compound & space group & case & method & remark & result \\
\hline
Re5VN3 & No. 186 & - & r2SCAN meta-GGA & - & density 16.97 g/cm³; energy above competing phases 7 meV/atom; cohesive energy 6.68 eV/atom; states at Fermi level 0.41 per eV per atom \\
Hg6PbAg12Ge5S24 & No. 1 & - & r²SCANh & - & calculated band gap 1.23 eV \\
CuScCs2P2 & No. 115 & - & r²SCAN+rVV10 & - & bulk modulus 28 GPa \\
Sn2Fe6N & No. 139 & - & r2SCAN meta-GGA & - & largest atomic moment 2.73 μB; magnetisation 0.00 T; size of the spin polarisation at Fermi level 0.00 %; lead of parallel spins over the best other order -83.2 meV per magnetic atom \\
AlCsSe2 & No. 15 & - & HSE06 hybrid DFT & - & calculated least direct gap 3.50 eV; calculated band gap with spin-orbit coupling 3.49 eV \\
Al2HgLi2S5 & No. 20 & (100)-oriented surface & r2SCAN meta-GGA & may be polar & surface energy 1.27 J/m² \\
Ir2Rh5Ta4Hf2Sb7 & No. 1 & V_Rh^0, μ_Rh at the Rh-rich limit & r2SCAN meta-GGA & - & formation energy 3.38 eV \\
Al16Pd5Ru2Hf6 & No. 139 & - & r2SCAN meta-GGA & - & density 7.99 g/cm³; energy above competing phases 0 meV/atom; cohesive energy 5.18 eV/atom; states at Fermi level 0.38 per eV per atom \\
AlPt2Rh2Ge3 & No. 6 & - & r2SCAN meta-GGA & - & density 11.19 g/cm³; cohesive energy 5.34 eV/atom; states at Fermi level 0.28 per eV per atom \\
Bi3O4I & No. 123 & - & r²SCAN+rVV10 & - & formation energy -1.28 eV per atom \\
Bi5Lu3O12 & No. 217 & - & HSE06 hybrid DFT & - & calculated band gap 3.87 eV \\
GaZn2PN4 & No. 6 & - & r2SCAN meta-GGA & - & density 5.60 g/cm³; energy above competing phases 16 meV/atom; cohesive energy 4.13 eV/atom \\
InScO3 & No. 148 & - & HSE06 with spin-orbit coupling where it matters, at 300 K & - & density-of-states mass of the electrons in HSE06 0.45 mₑ \\
W11Na4Si18 & No. 129 & - & r²SCAN+rVV10 & - & volume 16.1 Å³ per atom \\
Ta10C9 & No. 166 & - & r2SCAN meta-GGA & - & magnetic moment 0.00 μB per atom \\
La8Ni3CoO16 & Pmma & - & r²SCAN+U & - & density 6.92 g/cm³; energy above competing phases 11 meV/atom \\